DFT results

Within PBEsol on r²SCAN geometries, Ti-site Au (Au_{Ti}) in titanium disilicide (No. 63) (chemical potentials bounded by the elemental phases or spontaneous vacancy formation, competing compounds not considered) (remark: not checked against measurements) is found to have a heat of solution of bulk gold at the Ti-rich limit of 4.42 eV and a heat of solution of bulk gold at the Si-rich limit of 2.41 eV.

An O atom (bonded to 1 In and 2 Zn at 1.86 to 2.12 Å) in amorphous In-Ga-Zn oxide (In:Ga:Zn = 5:1:6) (defect-free, quenched sample 5) was studied in r²SCAN with semicore states (remark: such values missed their lab check; a learned potential made the glass), where its oxygen-17 quadrupolar coupling C_Q equals 4.98 MHz.

Within HSE06 ΔSCF on r²SCAN geometries, Pt on Ti's site in rutile TiO2 (P42/mnm) (charge -2, atom: Pt with 6 O at 2.02 to 2.05 Å, part of the defect) (remark: such values missed their lab check, which had only other elements; the ground state's spin is unsure; less sure, as charge may have moved towards the hole) is found to have a Pt 4f binding energy minus that of platinum substituting for titanium in charge state 0 of -2.85 eV.

Within DD-PBE0 on HSE06 geometries, the Ti-S pair (Ti_{Hf}–S_{O}) in monoclinic hafnia (charge +1, spin 1/2, on the O site with 3 Hf at a mean 2.08 Å, about C1 symmetry, nucleus: Hf with 6 O at 2.07 to 2.19 Å and 1 S at 2.49 Å, 2.49 Å from the atom with the most spin) (remark: this charge is never the stable one; the isotropic part lacks core polarization) is found to have an isotropic hyperfine coupling constant of ¹⁷⁷Hf of -11.4 MHz and a ¹⁷⁷Hf anisotropic hyperfine parameter b (A∥ = a + 2b) of -0.68 MHz.

B on Si's site next to interstitial K in alpha-quartz SiO2 (P3221) (charge 0) was studied in r²SCAN (remark: such values missed their lab check), where its initial-state O 1s core-level binding energy shift relative to the pristine crystal for an atom 3.0 Å from the defect center equals 0.31 eV, its initial-state O 1s core-level binding energy shift relative to the pristine crystal for an atom 3.2 Å from the defect center equals 0.44 eV, its initial-state Si 2p core-level binding energy shift relative to the pristine crystal for an atom 3.3 Å from the defect center equals -0.31 eV, its initial-state O 1s core-level binding energy shift relative to the pristine crystal for an atom 3.3 Å from the defect center equals 0.48 eV, its initial-state O 1s core-level binding energy shift relative to the pristine crystal for an atom 3.7 Å from the defect center equals 0.58 eV and its initial-state Si 2p core-level binding energy shift relative to the pristine crystal for an atom 3.9 Å from the defect center equals -0.50 eV.

CH3OH coadsorbed with acac on Mo(321) (acac preadsorbed at 1.8 nm⁻²) (1.67 nm² cell, acac: acetylacetonate) was studied in rev-vdW-DF2 (remark: this method missed its lab check on clean surfaces; the layer has a lower arrangement that the search missed), where its adsorption energy E_ads (negative = bound) equals -1.08 eV.

Within ωB97M-V//ωB97X-D3(BJ), the pre-reaction complex of the gas-phase protolysis Al(NH2)Cl2 + NH3 → Al(NH2)2Cl + HCl (singlet state) (remark: not checked against measurements) is found to have an enthalpy relative to the separated reactants at 298 K of -128.2 kJ/mol.

The recoil ejection of SiO2 from the surface of Si0.5Ge0.5(100) (2×1), H-capped on every dimer atom, with 1.6 nm⁻² of extra O added (kick along the outward normal to the group SiO2 as a whole with ligands that it shared with its neighbours, which has 1 Si-Si, 1 Si-Ge and 2 O-Si bonds to the surface and whose Si lies 2.70 Å below the highest atom, 1.22 nm² cell at 0 K, one trajectory after a recoil of 13.35 eV) was studied in r²SCAN molecular dynamics, where its ΔPE at 8.24 fs equals 2.03 eV, its ΔPE at 17.07 fs equals 4.26 eV, its ΔPE at 28.91 fs equals 6.09 eV, its ΔPE at 42.41 fs equals 7.15 eV, its ΔPE at 58.91 fs equals 7.57 eV and its ΔPE at 78.41 fs equals 8.90 eV.

The Si-N pair (Si_{Al}–N_{O}) in rhombohedral LAO (No. 167) (charge 0, atom: Si with 1 N at 1.79 Å and 5 O at 1.84 to 1.86 Å, part of the defect) was studied in r²SCAN ΔSCF (remark: such values missed their lab check; the frozen core may make Si's shifts 10 to 20% too large), where its Si 2p binding energy minus that of silicon substituting for aluminum in charge state +1 equals -0.60 eV, its initial-state term of ΔEB(Si 2p) (reference: Si on the Al site, defect charge +1) equals -0.49 eV and its Si 2p XPS shift due to final-state effects (referenced to silicon substituting for aluminum in the +1 charge state) equals -0.11 eV.

Within HSE06-D3//r²SCAN+rVV10, O3 adsorbed on bare 4H-SiC(11-20) (coverage 0.93 per nm², intact) (remark: the same calculation in r2SCAN+rVV10 missed its lab check; at best metastable, as a reacted form is lower in r2SCAN+rVV10) is found to have an adsorption energy (negative if bound) of -4.45 eV.

Within r²SCAN+rVV10, WF6 on chlorinated α-phase Al2O3(0001), terminal Cl density 5.1 nm⁻², bridging OH density 5.1 nm⁻² (coverage 0.73 per nm², reacted: WF6Cl (with Cl from the surface, on Al)) (remark: not checked against measurements; other products may be lower) is found to have a reactive adsorption energy relative to the gas-phase molecule (negative = exothermic) of -0.57 eV.

the formation of Si(OCH2)(OCH3)3 and H2O from Si(OCH3)4 and OH via gas-phase abstraction was studied in ωB97X-D3(BJ), where its r_O–H (new bond in product 2) equals 0.96 Å, its O–H Mayer bond order in the second product (new bond) equals 1.00 and its Hirshfeld charge on O in the second product equals -0.33 e.

Cu-segregated Mo(110)/3C-SiC(111) coincidence interface, Si-terminated (1 solute per 0.84 nm², 6:5 surface unit cell match, twist angle 19.5°, SiC strain 2.3% and 0.2%) was studied in r²SCAN (remark: not checked against measurements; an idealized interface, with no sites tried inside the SiC), where its fracture-surface segregation energy of a solute in Mo, from a bulk substitutional site to the Mo fracture surface, negative if bound equals -1.25 eV.

Within r²SCAN+rVV10//rev-vdW-DF2, the reaction Ru(Me-amd)2(CO)2* → Ru(CH3NC(CH3)NCH2)(Me-amd)(CO)2* + H* on Al-terminated RuAl(100) precovered with 22.3 Ru per nm² (1.61 nm² cell, Me-amd: N,N'-dimethylacetamidinate) (remark: the same calculation in rev-vdW-DF2 missed its lab check on clean surfaces' barriers; may include the slab's own magnetism; the search may have missed a lower arrangement of the layer) is found to have an Ea,app (from the gas-phase reactant) of -6.39 eV.

Within ωB97X-D3(BJ), gaseous YCl2(NEt2) (name: dichloro(diethylamido)yttrium) is found to have a Hirshfeld charge of the yttrium atom of 0.68 e, a q_Hirshfeld per Cl atom of -0.34 e and a Hirshfeld charge of the diethylamido group of 0.00 e.

The reaction Si-O + NH3 → Si-NH2 + H-O of one molecule with one Si-O bond in BSG oxide with a 4:15 B-to-Si atomic ratio (simulation cell Si30B8O72) (for one representative 1.61 Å Si–O bond, attacked Si coordinated by 4 O, leaving O by 2 Si, Si–O–Si angle 144°) was studied in r²SCAN+rVV10 (remark: the glass is a bond-switching model), where its zero-point vibrational energy correction for the pre-reactive complex with respect to the separated molecule and glass equals 0.03 eV, its ZPE(TS) − ZPE(free gas) − ZPE(empty glass) equals 0.00 eV and its change in zero-point energy on reaction (from the free molecule and the empty glass) equals 0.08 eV.

Intact adsorbed AlCl3 on β-Si3N4(10-10) with 4.5 NH2 and 4.5 NH per nm² (coverage 0.76 per nm²) was studied in r²SCAN on r²SCAN+rVV10 geometries, where its adsorbate-induced vacuum level shift relative to the adsorbate-free surface equals 1.36 eV.

Within harmonic transition-state theory on RPBE//rev-vdW-DF2, the reaction (Cp)* → cyclo[CCHCHCHCH]* + H* on Mo/N-terminated β-Mo2N(001) is found to have a lg(k_fwd/s⁻¹) at 200 °C of 7.7, a lg(k_fwd/s⁻¹) at 300 °C of 8.7, a lg(k_fwd/s⁻¹) at 400 °C of 9.4 and a 300 °C reverse rate constant per site at unit coverages, log10(k/s⁻¹) of 6.2.

Within LAK on r²SCAN geometries, an O atom (bonded to 3 In at 2.10 to 2.13 Å) in non-crystalline In-Ga oxide of metal composition In:Ga = 1:2 (quenched structure 6, no defects) (remark: such values missed their lab check; a learned potential made the glass) is found to have an oxygen-17 quadrupolar coupling C_Q of 4.14 MHz.

Within r²SCAN+rVV10, a parallel bilayer of CdI2 with its upper layer shifted 5/12 of the cell's long diagonal from AbC CaB stacking (in-plane positions lettered from the bottom up, anions as capitals, AbC AbC corresponds to 1/3) (remark: not checked against measurements) is found to have a bilayer energy minus that of the AbC AbC stacking sequence of 8.93 meV per unit cell and an interlayer distance between facing atomic planes of 3.573 Å.

the elementary step *Ru(tmm)(CO)3 → *Ru(CO)3 + *tmm over Ru(0001) (tmm: trimethylenemethane) was studied in harmonic transition-state theory on optB88-vdW//rev-vdW-DF2 (remark: the same calculation in rev-vdW-DF2 missed its lab check on barriers; a ligand is bound by another atom than usual; DFT didn't follow the whole path), where its 300 °C reverse rate constant per site at unit coverages, log10(k/s⁻¹) equals -1.2.

Within r²SCAN on r²SCAN+rVV10 geometries, a C atom (in C4H10Al; bonded to 2 H, C and Al) of reacted AlEt3 (split into C4H10Al (on Ga and O) and C2H5 (on Ga)) on bare β-Ga2O3(010) (coverage 0.73 per nm²) (remark: the surface is metastable, as it has a lower form; other products may be lower) is found to have a C Bader charge (ground state) of -0.67 e, a Bader charge on C in the core-hole state, including the charge of the hole of -1.33 e and a core-hole-induced increase in the adsorbate's Bader electron count (overestimates CT) of 0.15.

Within LDA on r²SCAN+rVV10 geometries, a short-circuited W(110)/wurtzite Al0.67Sc0.33N(0001)/W(110) capacitor (8 cation planes thick, ordered alloy with zigzag chains of the rarer cation, bcc W strained to fit the film, abrupt single-domain model, with 2/3 N added for each outermost cation at its top interface, at the top electrode) (remark: the same calculation in r2SCAN+rVV10 missed its lab check; an electrode reconstructed; includes any change in the interface's bonding) is found to have a change in electron Schottky barrier height on polarization reversal (P away from minus toward the electrode) of -0.10 eV.

Within r²SCAN, interstitial B (B_{i}) diffusion in zirconium disilicide (No. 63) (resting configuration: B on an Si site, Si pushed out, highest-energy saddle for in-plane (010) diffusion, B bonded to 2 Si and 1 Zr, Si atoms shifted from lattice positions) is found to have a lower local-mode energy ħω_⊥ of boron transverse to the path (frozen host) of 45 meV and a higher vibrational energy ħω of B perpendicular to the migration path (host atoms fixed) of 95 meV.